Calculated properties

| compound | symmetry | method | remark | result |
|---|---|---|---|---|
| LiCeZrS<sub>4</sub> | Imma, no. 74 | r²SCAN | - | volume 24.9 Å^3/atom |
| YPt<sub>2</sub>In | P2<sub>1</sub>/m, no. 11 | r²SCAN | - | volume 20.2 Å^3/atom |
| YGe2NbO8 | I-4m2 | r²SCAN | - | electron effective mass 3.00 m₀ |
| Zr2TiAu | P42/mmc | r²SCAN | - | Zr 4d orbital occupancy per atom 3.2; band center ε_4d − E<sub>F</sub> of occupied Zr states -1.49 eV; Ti 3d orbital occupancy per atom 2.8; band center ε_3d − E<sub>F</sub> of occupied Ti states -1.06 eV; Au 5d orbital occupancy per atom 9.4; band center ε_5d − E<sub>F</sub> of occupied Au states -5.21 eV |
| K<sub>2</sub>AgPu<sub>3</sub>O<sub>12</sub> | R-3m, no. 166 | r2SCAN+U | - | distance to the convex hull 131 meV per atom; ρ<sub>calc</sub> 6.41 g cm⁻³ |
| VAl2 | I41/amd | r²SCAN | - | real part of the dielectric function at 633 nm 2.1; absorptive part ε<sub>2</sub> of the complex permittivity for 633 nm light 17 |
| ZrMnPt6 | P4/mmm | r²SCAN | metallic, and in good metals electrons carry most of the heat | bulk/shear modulus ratio 2.47; longitudinal sound velocity 4.51 km s⁻¹; shear-wave speed c<sub>s</sub> 2.31 km s⁻¹; mean acoustic wave velocity 2.59 km s⁻¹; Debye temperature (Θ<sub>D</sub>) 309 K; κ<sub>min</sub> 0.81 W/(m K) |
| Ba<sub>2</sub>Cu<sub>3</sub>InGe<sub>4</sub> | P-4m2, no. 115 | r²SCAN | - | ρλ along the worst axis 46.4 ×10⁻¹⁶ Ω m² |
| Li4HfIrO6 | C2 | HSE06 | - | max abs(m) in Ir atomic spheres 0.52 μ_B |
| ReRh<sub>2</sub>Pt<sub>2</sub> | I4/mmm, no. 139 | r²SCAN | - | ω<sub>p</sub> 7.18 eV; root-mean-square Fermi velocity 5.51 ×10⁵ m/s; ρ<sub>0λ</sub> product 5.79 ×10⁻¹⁶ Ω m²; lowest plasma frequency ω<sub>p</sub> 4.30 eV; ħω_p (max) 8.26 eV; resistivity scaling figure of merit ρλ for the best axis 4.40 ×10⁻¹⁶ Ω m² |
| Zr<sub>6</sub>RhTe<sub>2</sub> | P-62m, no. 189 | r²SCAN | - | Rh-site V<sub>zz</sub> 15.2 ×10²¹ V/m²; rhodium electric field gradient (EFG) asymmetry parameter 0.00; Te-site V<sub>zz</sub> -6.95 ×10²¹ V/m²; tellurium electric field gradient (EFG) asymmetry parameter 0.00 |
| Cs<sub>2</sub>CaPuCl<sub>6</sub> | Fm-3m, no. 225 | r2SCAN+U | - | average Cs Bader charge 0.89 e; average Ca Bader charge 1.59 e; average Pu Bader charge 1.58 e; average Cl Bader charge -0.83 e |
| Cu<sub>2</sub>O(SeO<sub>4</sub>) | C2/c, no. 15 | r²SCAN | - | calculated smallest valence-to-conduction band separation at the same k-point 1.05 eV |
| Sr2LuRuO6 | P21/c | r2SCAN shifted to the HSE06 gap | - | real part of the refractive index at 589 nm with the electric field 11° off the a axis 2.40; refractive index for 589 nm light polarised parallel to the b-axis 2.40; index of refraction at 589 nm for light polarized 24° from the c-axis 2.44 |
| CaPtZn<sub>2</sub>Ga | Imm2, no. 44 | r²SCAN | - | volume 18.4 Å^3/atom |
| BaCrN<sub>2</sub> | Cmce, no. 64 | r²SCAN | - | maximum sphere-projected spin moment 1.03 μ_B |
| Li<sub>2</sub>CoAgH<sub>6</sub> | P-3m1, no. 164 | r²SCAN | - | formation energy from the elements -0.20 eV per atom |
| Li<sub>6</sub>CoBr<sub>6</sub>Cl<sub>2</sub> | R-3m, no. 166 | HSE06 | - | calculated energy band gap 3.77 eV |
| Zr<sub>2</sub>Ru<sub>5</sub>GeB<sub>2</sub> | P4/mbm, no. 127 | r²SCAN | - | interband imaginary permittivity ε″ at 3 eV 21; interband imaginary permittivity ε″ at 5 eV 14 |
| YbRu<sub>3</sub>B<sub>2</sub> | P6/mmm, no. 191 | r²SCAN | - | CIELAB lightness 76; color coordinate a* 7; CIELAB b* 8; CIE 1976 a,b chroma 11 |
| Tb<sub>2</sub>NiAs<sub>2</sub> | P6<sub>3</sub>/mmc, no. 194 | r²SCAN | - | unscreened free-carrier plasma energy ħω_p 2.13 eV; lowest unscreened intraband plasma energy over electric-field directions 1.64 eV; lowest plasmon energy 16.61 eV; solar absorptance at zero transmittance 57 %; daylight transmittance of a 10 nm film 34 %; bandwidth of hyperbolic dispersion 0.13 eV |
| Tl<sub>2</sub>AsCl<sub>5</sub> | I4mm, no. 107 | r2SCAN+rVV10 | - | ab-plane hole mass 2.3 m₀; effective hole mass along the crystallographic c axis 3.2 m₀ |
| HfTi<sub>2</sub>NbN<sub>4</sub> | P2/m, no. 10 | r²SCAN | - | unscreened free-carrier plasma energy ħω_p 7.14 eV; lowest unscreened intraband plasma energy over electric-field directions 6.33 eV; lowest plasmon energy 15.57 eV; Q<sub>LSP</sub> (−ε′/ε″) at 633 nm 3.6; solar absorptance at zero transmittance 19 %; daylight transmittance of a 10 nm film 58 % |
| Ba<sub>2</sub>Mg<sub>6</sub>Al | C2/m, no. 12 | r²SCAN | - | interband imaginary permittivity ε″ at 0.5 eV 88; interband imaginary permittivity ε″ at 0.75 eV 57; interband imaginary permittivity ε″ at 1 eV 37; interband imaginary permittivity ε″ at 1.25 eV 30; interband imaginary permittivity ε″ at 1.5 eV 23; interband imaginary permittivity ε″ at 2 eV 16 |